DFT results

* bare, unpassivated (10-10) GaN, Al atom (bonded to 2 C and Cl, and to N of the surface) of intact adsorbed AlMe2Cl, coverage 1.01 per nm²: r2SCAN+rVV10 (remark: at best metastable, as a reacted form is lower) bond length Al-C 1.96 Å, bond length Al-Cl 2.40 Å, bond length Al-N (to the surface) 1.91 Å, height above the adsorbate-free surface's top heavy atom 1.9 Å